DFT results

compound; symmetry; system; functional; result; measured
alpha-Rb2Te; Pnma; -; r2SCAN; "mass density 3.545 g/cm3; avg. NN distance rNN 3.643 Å; a-axis lattice constant 9.076 Å; lattice constant b 5.579 Å; lattice parameter c 11.05 Å; mean interatomic distance between rubidium and its 4 nearest neighbouring atoms 3.748 Å"; Rb2Te (phase not stated): density = 3.62 g/cm³ (pycnometric)
BaMg2AuAg; Fmm2, orthorhombic; -; HSE06; density of states within about 0.4 eV of the Fermi energy 0.462 states/eV per atom; -
SrHfO3; R-3, rhombohedral; -; DD-RSH-CAM; calculated band gap 7.79 eV; SrHfO3 (cubic perovskite, Pm-3m): band gap = 6.1 eV
Ba2AgAuSb2; Pc, monoclinic; +1% uniaxial strain parallel to [100]; SevenNet-0 (machine-learned potential); minimum optical phonon frequency ω_min at the Γ point (imaginary modes negative) 28.21 cm-1; -